First-principles data

According to r2SCAN, an O atom (bonded to 4 In; 3.74 Å from the defect) at an O vacancy holding one H (charge +1; as H on metal; the missing O was bonded to 1 In and 2 Ga; nearest metals Ga at 1.7 Å, In at 2.2 Å, Ga at 2.4 Å, Ga at 2.7 Å and Ga at 3.5 Å) in amorphous ternary oxide containing indium and gallium in a mole ratio of 3 to 1 (remark: such values missed their lab check; a learned potential made the glass) has a nuclear quadrupole coupling constant C_Q of ¹⁷O of 3.70 MHz and an EFG tensor asymmetry of 0.17.
According to rev-vdW-DF2, CH3N(CH3)CH2C(CH3)O adsorbed on Ni-terminated δ-Ni2Si(100) (axes b < a < c) (remark: this method missed its lab check) has a binding energy to the surface (negative if bound) of -2.02 eV and an E$_{f}$ (vs. CH$_{4}$(g), H$_{2}$O(g), NH$_{3}$(g), H$_{2}$(g)) of 3.40 eV.
At the r2SCAN level, As in an interstitial position in fluorite CaF$_{2}$ (remark: this charge state isn't settled) shows a nearest-neighbour distance d$_{NN}$ of As (neighbour: Ca), charge -2 of 2.59 Å and a nearest-neighbour distance d$_{NN}$ of As (neighbour: Ca), charge -3 of 2.57 Å.
At the r2SCAN+rVV10 level, a free-standing (011) film of 8 cation layers cut from polar orthorhombic (Pca21) HfO2 (polar axis c, 1×2 cell, with 3 × (F⁻ added on the positive face and O replaced by F on the negative face) per 74 Å² cell) (remark: not checked against measurements; it may have no barrier to the lower form; only metastable; the k-mesh can miss a band edge) shows an IP of the P+ surface of 7.40 eV, an ionisation potential at the negatively polarised face of 6.78 eV, an electron affinity of the positive polar surface of 3.20 eV, an EA (negative polar face) of 2.58 eV and a calculated band gap (counting any surface states) of 4.21 eV.
At the ωB97X-D3(BJ) level, gaseous MoH2Cl (name: chlorodihydridomolybdenum) shows a distance from the molybdenum centre to a ligand hydrogen atom of 1.692 Å, a molybdenum–chlorine distance of 2.246 Å, a smallest ∠(Cl–Mo–H) of 111 deg, a largest ∠Cl–Mo–H of 112 deg and a H-Mo-H bond angle of 107 deg.
At the HSE06 on r2SCAN geometries level, an O atom (bonded to 2 Ga and 1 Zn; 2.60 Å from the defect) at an O vacancy holding one H (charge +1; as H on metal; the missing O was bonded to 2 Ga and 1 Zn; nearest metals Ga at 1.8 Å, Ga at 2.1 Å, Ga at 3.2 Å, Zn at 3.4 Å and Zn at 3.4 Å) in In-Ga-Zn oxide (amorphous, 1:1:2 metal atomic ratio) (remark: such values missed their lab check; a learned potential made the glass; includes a lasting rearrangement of the glass) shows a nuclear quadrupole coupling constant C_Q of ¹⁷O of 5.36 MHz.
At the r2SCAN level, fluorine interstitial (F_i) in low-density amorphous InGaZnO$_{4}$, density 5.24 g/cc (site occupied as fluoride at defect charge -1, In cations 2.27, 2.29 and 2.32 Å from F, electron chemical potential at the CBM, ½F$_{2}$ reference state) (remark: a learned potential made the glass; not checked against measurements; one site in one model) shows a formation energy in charge state -1 of -3.27 eV.
At the transition-state theory on rev-vdW-DF2//r2SCAN+rVV10 level, tricarbonyl(2,3-dimethylbutadiene)ruthenium adsorbed on a full inhibitor layer of butanal (bound by butanal → C4H7O* + ½ H2; 3.8 per nm²) on Ru(0001) (clean surface) (in-plane cell area 1.57 nm², pressure of the gas 10 Pa) (remark: not checked against measurements; with estimated vibrations) shows a lg θ$_{eq}$ for molecular adsorption at 250 °C, with no reactions considered of -10.6.